1. MgZn2P2 (space group P-3m1, trigonal), temperature: 900, bands: hse06, doping: 21: Boltzmann transport at a constant relaxation time (r2SCAN's bands fitted to HSE06's, with spin-orbit coupling) Seebeck coefficient with 10²¹ holes per cm³ at 900 K from the bands alone 116 μV/K, conductivity mass with 10²¹ holes per cm³ at 900 K 0.71 mₑ, complexity factor with 10²¹ holes per cm³ at 900 K 2.9, peak power factor with holes at 900 K for 10 fs 54.5 μW/(cm K²), peak power factor with holes at 900 K for 10 fs along the best axis 57.6 μW/(cm K²), ratio of the best axis's peak power factor with holes at 900 K to the worst axis's at that doping 1.2
2. Y3AlO6 (space group Cmc21, orthorhombic), temperature: 900, bands: hse06, doping: 21: Boltzmann transport at a constant relaxation time (r2SCAN's bands fitted to HSE06's, with spin-orbit coupling) Seebeck coefficient with 10²¹ holes per cm³ at 900 K from the bands alone 162 μV/K, conductivity mass with 10²¹ holes per cm³ at 900 K 2.90 mₑ, complexity factor with 10²¹ holes per cm³ at 900 K 0.7, peak power factor with holes at 900 K for 10 fs 25.8 μW/(cm K²), peak power factor with holes at 900 K for 10 fs along the best axis 68.1 μW/(cm K²), ratio of the best axis's peak power factor with holes at 900 K to the worst axis's at that doping 23.6